We ran r2SCAN+U on VO in Pmmn and found that its net magnetization is 0.00 T and its magnetic energy difference ΔE = E_other − EFM (lowest-energy other order) is -329 meV per magnetic atom.
When BaNiInO4 in R-3 is calculated with r2SCAN+U, the net magnetization is 0.00 T and the magnetic energy difference ΔE = E_other − EFM (lowest-energy other order) is -2 meV per magnetic atom.
We ran r2SCANh on KSrTiRuO₆ in F4̄3m and found that its net magnetization is 0.00 T.
We ran DFT (r2SCAN) on K₂RuO₂ in I4/mmm and found that its net magnetization is 0.00 T and its abs(P(EF)) is 0.00 %.
We ran DFT (r2SCAN) on NiB2 in P6/mmm and found that its net magnetization is 0.58 T and its magnetic energy difference ΔE = E_other − EFM (lowest-energy other order) is 39 meV per magnetic atom.
Experiment gives Fe2O3 (γ (maghemite)) a saturation magnetisation of 0.52 T (saturation). We ran r2SCAN+U on Fe₂O₃ in Pmma and found that its net magnetization is 0.00 T and its magnetic energy difference ΔE = E_other − EFM (lowest-energy other order) is -282 meV per magnetic atom.
We ran r2SCAN+U+rVV10 on Cu₂CoSbO₅ in P2₁/c and found that its net magnetization is 0.22 T and its magnetic energy difference ΔE = E_other − EFM (lowest-energy other order) is -26 meV per magnetic atom.
We ran r2SCAN+U on Fe₂ScVO₆ in R3 (remark: the magnetic order is undecided) and found that its net magnetization is 0.89 T.
We ran DFT (r2SCAN) on Y2IrO5 in P-1 and found that its net magnetization is 0.00 T and its magnetic energy difference ΔE = E_other − EFM (lowest-energy other order) is -9 meV per magnetic atom.
We ran r2SCAN+U on Gd2Ni2O5 in Cmcm and found that its net magnetization is 0.00 T and its magnetic energy difference ΔE = E_other − EFM (lowest-energy other order) is -11 meV per magnetic atom.